First-principles data

ordered Mg0.25Cd0.75S in P-43m; HSE; calculated bandgap energy: 2.70 eV
CaAl2O4 in P2_1/m; ensemble Monte Carlo (on r2SCAN's valleys corrected by HSE06) (remark: still rising where the simulation ends); peak electron drift velocity: 1.25 10⁷ cm/s